When Ga1 Lu1 O3 in Imma, no. 74 (using the LuAlO3 cell parameters) is calculated with HSE06, the computed lowest direct bandgap is 6.241 eV.